First-principles data

We ran DFT-LDA on CoPt<sub>3</sub>Al<sub>4</sub> (Im-3m) and found that its net spin moment is 0.08 μB per atom. When TiCo<sub>3</sub> (P6<sub>3</sub>/mmc) is calculated with GGA-PBEsol, the net spin moment is 0.69 μB per atom. We ran HISS on a (100) thin film of Sr<sub>2</sub>Ni<sub>3</sub> (~8 Å thick, outermost Sr replaced by Ca) and found that its net spin moment is 0.35 μB per atom. We ran TM on Fe<sub>2</sub>TlSe<sub>2</sub> (I4/mmm) and found that its net spin moment is 1.11 μB per atom. When the (1 1 0) facet of SrIrCuO<sub>5</sub> (C2/c) (film 10.1 angstroms in thickness) is calculated with GGA-PBEsol, the net spin moment is 0.00 μB per atom. When a sheet of CuF3 (C2/m) (2 layers) is calculated with r2SCAN+D3(BJ), the net spin moment is 0.50 μB per atom. When Pd5Ni (P4/mmm) is calculated with HISS, the net spin moment is 0.54 μB per atom. When the (110) surface of PtNi4 (I4/m) (4.0 Å film) is calculated with r²SCAN, the net spin moment is 0.76 μB per atom. We ran r²SCAN on the (1 0 0) facet of KNa<sub>2</sub>CrO<sub>4</sub> (I-42m) (film 5.7 angstroms in thickness) and found that its net spin moment is 0.12 μB per atom. We ran DFT-LDA on the (1 0 0) facet of Sc<sub>5</sub>Co<sub>2</sub>In<sub>4</sub> (Pbam) (film 3.7 angstroms in thickness) and found that its net spin moment is 0.00 μB per atom. We ran r²SCAN on the (10-10) facet of MnCoGe (P-62m) (film 10.5 angstroms in thickness) and found that its net spin moment is 1.66 μB per atom. We ran r²SCAN on MgZnV<sub>2</sub>O<sub>6</sub> (Amm2) and found that its net spin moment is 0.20 μB per atom. We ran vdW-DF-C09 on a 2D sheet of Hf<sub>2</sub>VSnS<sub>8</sub> (P2/m) (1 monolayer) and found that its net spin moment is 0.08 μB per atom. We ran r²SCAN on TaMn<sub>2</sub>Ge (Fm-3m) and found that its net spin moment is 1.30 μB per atom. We ran PBEsol+U on the (1 1 0) facet of NiSbO<sub>2</sub> (C222<sub>1</sub>) (film 8.8 angstroms in thickness) and found that its net spin moment is 0.25 μB per atom. We ran PBEsol+SOC on GdNiAl (P-62m) and found that its net spin moment is 2.36 μB per atom. When ZrU<sub>3</sub>S<sub>4</sub>Se<sub>4</sub> (Pm) is calculated with GGA-PBEsol, the net spin moment is 0.49 μB per atom. When the (1 0 0) facet of CoPd<sub>3</sub> (I4/mmm) (film 7.6 angstroms in thickness) is calculated with r²SCAN, the net spin moment is 0.80 μB per atom. We ran PBEsol+SOC on the (0 0 1) facet of TmAgSe<sub>2</sub> (P2<sub>1</sub>2<sub>1</sub>2<sub>1</sub>) (film 6.8 angstroms in thickness) and found that its net spin moment is 0.41 μB per atom. When MnPd2Ga (I4/mmm) is calculated with r²SCAN, the net spin moment is 1.09 μB per atom. We ran r2SCAN+rVV10 on the (1 1 0) facet of Ba<sub>2</sub>PoMnO<sub>6</sub> (Fm-3m) (film 11.6 angstroms in thickness) (remark: not the ground state) and found that its net spin moment is 0.30 μB per atom. When CaEuFe<sub>4</sub>Si<sub>4</sub> (Cmmm) is calculated with AM05+U, the net spin moment is 0.88 μB per atom. When a (101) thin film of Fe<sub>2</sub>Co<sub>2</sub>Pd (around 11 Å in thickness, indices relative to the ordered structure's axes, outermost Co exchanged for Mn) is calculated with N12, the net spin moment is 1.98 μB per atom. When the (11-20) surface of RbMnVBr6 (P312) (13.3 Å film) is calculated with r²SCAN, the net spin moment is 0.78 μB per atom. We ran GGA-PBEsol on Mn<sub>3</sub>Ir<sub>3</sub>Co<sub>3</sub>Pb<sub>2</sub>Si (Imm2) and found that its net spin moment is 1.25 μB per atom. We ran HSEsol on the (110) surface of Mn2Fe3Pt2Ni3 (P4mm) (5.5 Å film) (remark: not the ground state) and found that its net spin moment is 2.20 μB per atom. When the (1 0 0) facet of RuFeSi (Cmcm) (film 7.6 angstroms in thickness) is calculated with rVV10+SOC, the net spin moment is 0.83 μB per atom. We ran HSEsol on D019 Fe<sub>3</sub>Ga (P6<sub>3</sub>/mmc) and found that its net spin moment is 2.01 μB per atom. When a (001) film of NiAu (about 14 Å thick, with Cu for the outermost Au) is calculated with MS0, the net spin moment is 0.34 μB per atom. When Nb<sub>2</sub>TiVO<sub>8</sub> (Cmmm) is calculated with optB86b-vdW+U, the net spin moment is 0.24 μB per atom. We ran HISS on a (100) thin film of FeCo<sub>4</sub>Ge (around 15 Å in thickness, indices relative to the ordered structure's axes, outermost Co exchanged for Pt) and found that its net spin moment is 1.44 μB per atom. When the (10-10) surface of Ru5Co (R32) (6.6 Å film) is calculated with GGA-PBEsol (remark: doubtful), the net spin moment is 0.05 μB per atom.